Simulation summary

orthorhombic TaNbCN in Pmm2, No. 25 by r2SCAN-L -> calculated band gap 0.00 eV
rhombohedral ordered ZnSnSe$_{0.5}$Te$_{1.5}$ in R3m, No. 160 by r2SCAN -> density of states within about 0.2 eV of the Fermi level 0.135 states/eV per atom
Mg2C3 in C2/m, +2.4% uniaxial strain along [001] by PBEsol -> volume 10.8 Å³ per atom
rhombohedral Ba$_2$LaTaO$_6$ in R$\bar{3}$, No. 148, +2.4% biaxial strain in the (10-10) plane by B1WC -> calculated band gap 4.83 eV
ZrS2Br2 in C2/m, +2% biaxial strain in the (001) plane by r2SCAN+D3(BJ)-ATM -> volume 27.4 Å³ per atom
rhombohedral LiGeP in R3m, No. 160 by LDA (remark: doubtful) -> hole mass (harmonic mean over directions) 0.266 m_e
orthorhombic ordered Cs$_{0.75}$K$_{0.25}$I in Cmmm, No. 65 by LDA -> mean electron effective mass 0.29 electron masses
trigonal Zn$_2$In$_3$ in P$\bar{3}$m1, No. 164 by HSE06 -> calculated band gap 0.00 eV
orthorhombic Hf$_2$Mo in Cmcm, No. 63, +1% uniaxial strain along [010] by PBEsol -> volume 19.2 Å³ per atom
tetragonal ordered Zr$_{0.5}$Ti$_{0.5}$N in P4/mmm, No. 123 by r2SCAN -> formation energy -1.87 eV per atom
tetragonal CaRu$_2$Sb$_2$ in I4/mmm, No. 139 by r2SCAN -> lowest optical phonon at the zone centre (negative if imaginary) 104.1 cm⁻¹, resistivity from phonons at 300 K (in the basal plane) 29.72 μΩ cm, resistivity from phonons at 300 K (along c) 15.90 μΩ cm, electron-phonon coupling constant λ 0.251, electrons' mean free path at 300 K 9.929 nm
TaPt3 in Pm-3m by RPA@r2SCAN -> formation energy -0.56 eV per atom
orthorhombic Ba$_2$SiS$_4$ in Ama2, No. 40, on the lattice of Sr2SiS4 by DD-RSH-CAM -> calculated smallest direct gap 4.795 eV
Sn3SiGe4 in Cm, +3% uniaxial strain along [001] by HSE06 -> volume 27.4 Å³ per atom
BeCdZn2Se4 in Pmm2 by HSE06 -> calculated smallest direct gap 2.438 eV
TiPdNiAu in I-4m2 by PBEsol -> volume 14.1 Å³ per atom